{"compound": "HfTa2C3", "space_group": "Immm", "method": "r²SCAN", "bulk elastic modulus [GPa]": 309}
{"compound": "cubic TaRu3", "space_group": "Pm-3m", "method": "r²SCAN", "bulk elastic modulus [GPa]": 300}
{"compound": "orthorhombic nido-hexaborane", "space_group": "Cmc21", "method": "r2SCAN+rVV10", "bulk elastic modulus [GPa]": 8}
{"compound": "tetragonal La2Ni3CuSi4", "space_group": "P-4m2", "method": "r²SCAN", "bulk elastic modulus [GPa]": 127}
{"compound": "YbIrIn5", "space_group": "P4/mmm", "method": "r²SCAN", "bulk elastic modulus [GPa]": 75}
{"compound": "orthorhombic Ca5Mg2Zn", "space_group": "Pbam", "method": "r²SCAN", "bulk elastic modulus [GPa]": 24}
{"compound": "trigonal dititanium carbide", "space_group": "P-3m1", "method": "r²SCAN", "bulk elastic modulus [GPa]": 144}
{"compound": "Ca2PdSi3", "space_group": "Fmmm", "method": "r²SCAN", "bulk elastic modulus [GPa]": 76}